Computed values

La-doped, O-deficient tetragonal Hf0.5Zr0.5O2 (P42/nmc) with La on 12.5% of cation sites and compensating vacancies on 3.12% of O sites, in-plane cell vectors of the polar phase's (001) plane scaled by 0% biaxial strain, own orientation of lowest energy, one special quasi-random Hf14Zr14La4O62 cell
functional: r²SCAN+rVV10
remark: the tetragonal cell is distorted, and is tetragonal only on average
effective coordination of La atoms: 7.5
average bond length of La: 2.442 Å
effective coordination of Hf atoms: 6.6
average bond length of Hf: 2.136 Å
effective coordination of Zr atoms: 6.6
average bond length of Zr: 2.157 Å

alpha-aluminium oxide [R-3c], substitutional gold impurity at the aluminum site, global-minimum configuration found for each charge state
functional: DFT (r2SCAN)
remark: the supercell may bias an open shell's anisotropy; not checked against measurements
linear strain dependence of the formation energy under in-plane biaxial tension on (001), defect charge -1, Fermi level pinned at the valence band edge: -471 meV/%
minimum ∂E_form/∂ε over orientations, uniaxial tension along [100] with lateral relaxation, charge state -1, Fermi level at Ev: -198 meV/%
maximum strain derivative of the defect formation energy over orientations, uniaxial tension along [100], charge state -1, Fermi level at the VBM: -138 meV/%

beta-gallia [C2/m], pair made of a vacant oxygen site and a substitutional carbon impurity at the oxygen site, charge +1, spin 1/2, on the O site with 3 Ga at a mean 1.91 Å and the O site with 4 Ga at a mean 2.01 Å, about Cs symmetry, nucleus: C with 3 Ga at 1.91 to 1.94 Å, part of the defect and with the most spin
functional: r²SCAN on HSE06 geometries
remark: this charge is never the stable one
site spin magnetisation (Voronoi-cell integration): 0.835 electrons

step with initial state cyclo[CCCH(O)CHCH]* and final state CHCHCCCHO* on Mo (321)
functional: rev-vdW-DF2
remark: not checked against measurements
energy of reaction with all species adsorbed separately: -0.41 eV